Computed values

crystal & system & theory & remark & common logarithm of the reaction probability per surface collision from the gas phase at 300 °C, layer blocking not included \\
\hline
dissociation of adsorbed N$_{2}$H$_{4}$ into adsorbed NH$_{2}$NH and H on Ru(0001) with 1.9 preadsorbed Cp ligands per nm² & in-plane cell area 1.59 nm² & harmonic transition-state theory on optB88-vdW//rev-vdW-DF2 & the same calculation in rev-vdW-DF2 missed its lab check on clean surfaces' barriers; any barrier to entering the layer is left out & 0.0 \\
the reaction Rh(cod)(Cp)* → Rh(Cp)* + cod* on Rh(111) precovered with 5.7 NH per nm² & 1.57 nm² cell, cod: 1,5-cyclooctadiene & harmonic transition-state theory on RPBE//rev-vdW-DF2 & DFT didn't follow the whole path; may be too fast, as any rise to the separated fragments isn't counted & -32.3 \\
the reaction BH3* → BH2* + H* on Mo(110) precovered with 7.1 F per nm² & 1.12 nm² cell & harmonic transition-state theory on r²SCAN+rVV10//rev-vdW-DF2 & the same calculation in rev-vdW-DF2 missed its lab check on clean surfaces' barriers; the layer rearranges into a higher form than its reference, and a lower one may exist; any barrier to entering the layer is left out & 0.0 \\